Computed values

Q: What does DFT (r2SCAN) give for the (010) surface of TlPd$_5$Y (Cmmm, #65)?
A: The work function Φ is 4.1 eV.